Computed values

GAM predicts that a two-dimensional (2D) nanosheet of AlGaSe3 (C2/m, no. 12) (2 layers thick) has an ionisation energy of 5.83 eV. r2SCAN+rVV10 gives the Pb_Hf defect in 1T-HfTe2 (P-3m1, no. 164) (on 1 of 9 sublattice sites) an energy of substitution of 3.09 eV. OFR2 predicts that Sc2IrCo (Fm-3m) has a density of electronic states g(E) within roughly 0.4 eV on either side of the Fermi level of 0.396 states/eV per atom, a spin polarization ratio near the Fermi energy of 6.62 % and a largest local magnetic moment (spin contribution) of 0.961 Bohr magnetons. PET-MAD-S 1.6+D3(BJ) (machine-learned potential) predicts that a two-dimensional (2D) nanosheet of Sb6S4Te5 (C2/m, no. 12) (1L nanosheet) has a ΔHf of -0.12 eV per atom. PBEsol gives a (11-20) slab of Cu2MgSe2 (R-3m, no. 166) (7.8 Å thin film) a surface energy γ of 0.51 J m-2. r²SCAN predicts that the Sn_As defect in CdNaAs (Pnma, no. 62) (Sn doping level: 12.5%) (remark: doubtful: the k-mesh, or the interpolation on it, may be too coarse) has an a-axis lattice constant of 7.639 Å, a lattice constant b of 4.441 Å and a cell length c of 8.190 Å. EAM (force field) predicts that Pt5W (Cmmm, no. 65) has an atomic volume of 15.5 Å3/atom. PBEsol gives the (10-11) surface of Ti7Ni6 (R-3m) (12.3 Å film) a density of electronic states g(E) within roughly 0.2 eV on either side of the Fermi level of 1.376 states/eV per atom.